First-principles data

DFT-r2SCAN run on LuScAu2O6 (P2/m), +3% biaxial strain in the (100) plane finished: calculated band gap = 0.28 eV
r2SCAN0 run on TiAuIn (F-43m) finished: calculated band gap = 1.50 eV
DD-r2SCANH run on monoclinic Mg2TaN3 (C2/m, monoclinic) finished: calculated band gap = 2.40 eV
DFT-r2SCAN run on hexagonal Fe3GaSn2 (P6/mmm, hexagonal) finished: calculated band gap = 0.00 eV
GW (G0W0@HSE06) run on MgCuInTe2S (Cm) finished: calculated band gap = 0.82 eV
DFT-PBEsol run on tetragonal ordered Mg0.5Zn0.5Se (P-4m2, tetragonal), under an applied pressure of 1 GPa finished: calculated band gap = 1.81 eV
PBE0 run on tetragonal CsCaP (P4/nmm, tetragonal), under an applied pressure of 2 GPa finished: calculated band gap = 3.58 eV
MN15 run on monoclinic AlPS3 (C2/m, monoclinic) finished: calculated band gap = 3.99 eV
mTASK run on cubic HfAuAl (F-43m, cubic) finished: calculated band gap = 1.05 eV
r2SCAN0 run on SrAlGaB2O7 (R3), +3% biaxial strain in the (0001) plane finished: calculated band gap = 7.07 eV
DFT-HSE06 run on orthorhombic Mg2ZnCd2O5 (Imm2, orthorhombic) finished: calculated band gap = 2.21 eV
DFT-HSE06 run on rhombohedral NiPtO3 (R-3, rhombohedral) finished: calculated band gap = 3.54 eV